First-principles data

[r2SCAN] cubic Pt (space group Fm-3m), I bound to a monovacancy, vacancies in equilibrium, under 1 bar each of HI and H2, if no compound forms (remark: not checked against measurements; run without spin, though r2SCAN would give the crystal moments): log10 of the solubility in I atoms per host atom (100 °C) = -40.6, log10 of the solubility in I atoms per host atom (400 °C) = -24.4, log10 of the solubility in I atoms per host atom (800 °C) = -16.8